| Formula | Space group | Case | Method | Remark | Result |
|---|---|---|---|---|---|
| Pb<sub>4</sub>SnSe<sub>4</sub>Te(010) | Cm | film 6.5 angstroms in thickness | r2SCAN meta-GGA | - | surface energy 0.4 J/m2 |
| Ca<sub>3</sub>SeC<sub>3</sub> | P-6m2 | - | DD-RSH-CAM | - | median energy of the optical transitions 6.820 eV |
| In<sub>6</sub>P<sub>5</sub>As(100) | C2 | film 18.8 angstroms in thickness | r2SCAN meta-GGA | - | calculated smallest direct gap 1.166 eV |
| KVSe<sub>2</sub>(11-20) | P6<sub>3</sub>/mmc | film 5.2 angstroms in thickness | WC | doubtful: the gap is so narrow that the bands may be crossed or inverted | calculated band gap 0.1 eV |